First-principles data

crystal	case	method	remark	¹⁷O quadrupole coupling constant (C_Q) [MHz]	η (EFG)
low-density amorphous structure of InGaZnO4 at 5.53 grams per cubic centimetre	O atom (bonded to 2 In and 2 Zn; 2.93 Å from the defect) at an O vacancy holding one H (charge +1; as H on metal; the missing O was bonded to 2 In and 1 Ga; nearest metals In at 2.1 Å, In at 2.2 Å, Ga at 2.9 Å, Zn at 3.8 Å and Zn at 4.1 Å)	r2SCAN	such values missed their lab check; a learned potential made the glass	-3.07	0.84